{"compound": "a 2-atom Pt cluster on monolayer MoTe2", "system": "lowest form found, unreacted with the surface", "method": "PBEsol", "remark": "the same calculation in r2SCAN+rVV10 missed its lab check; the program warned about an electronic state", "energy released per atom on forming the adsorbed cluster from free gas-phase atoms (positive if exothermic) [eV]": 4.00}
{"compound": "6-atom Pd cluster on α-SiO2(101) (cristobalite) with a surface F density of 4.9 nm⁻²", "system": "most favorable adsorption geometry found, cluster unreacted with the surface", "method": "r2SCAN+rVV10", "remark": "this method missed its lab check", "energy released per atom on forming the adsorbed cluster from free gas-phase atoms (positive if exothermic) [eV]": 2.36, "splitting energy into 3-atom + 3-atom adsorbed clusters [eV]": 3.91}
{"compound": "a 4-atom Al cluster on bare rutile TiO2(110)", "system": "lowest form found, unreacted with the surface", "method": "HSE06+D3(BJ)//r2SCAN+rVV10", "remark": "the same calculation in r2SCAN+rVV10 missed its lab check; an atom lies within the surface; the lowest form lies wholly beneath the top layer; depends on the slab's thickness", "energy released per atom on forming the adsorbed cluster from free gas-phase atoms (positive if exothermic) [eV]": 5.06, "splitting energy into 2-atom + 2-atom adsorbed clusters [eV]": -0.48}
{"compound": "Mn4 cluster on freestanding monolayer MoS2 with one in 16 top S atoms missing", "system": "most favorable adsorption geometry found, cluster unreacted with the surface", "method": "HSE06+D3(BJ)//r2SCAN+rVV10", "remark": "the same calculation in r2SCAN+rVV10 missed its lab check; its magnetic state differs between methods; the flat form isn't level", "energy released per atom on forming the adsorbed cluster from free gas-phase atoms (positive if exothermic) [eV]": 2.13}
{"compound": "a 4-atom Sn cluster on Pt(111)", "system": "lowest form found, unreacted with the surface", "method": "PBEsol", "remark": "the same calculation in r2SCAN+rVV10 missed its lab check; the program warned about an electronic state", "energy released per atom on forming the adsorbed cluster from free gas-phase atoms (positive if exothermic) [eV]": 5.17}
{"compound": "a 2-atom Mg cluster on bare β-Si3N4(0001)", "system": "lowest form found, unreacted with the surface", "method": "HSE06+D3(BJ)//r2SCAN+rVV10", "remark": "the same calculation in r2SCAN+rVV10 missed its lab check; the surface is metastable, as it has a lower form", "energy released per atom on forming the adsorbed cluster from free gas-phase atoms (positive if exothermic) [eV]": 3.46}
{"compound": "a 3-atom Nb cluster on bare α-Al2O3(0001)", "system": "lowest form found, unreacted with the surface", "method": "rev-vdW-DF2", "remark": "the same calculation in r2SCAN+rVV10 missed its lab check; a much lower form may have been missed; the program warned about an electronic state; the heaped form may be barely stable, or a saddle", "energy released per atom on forming the adsorbed cluster from free gas-phase atoms (positive if exothermic) [eV]": 5.02}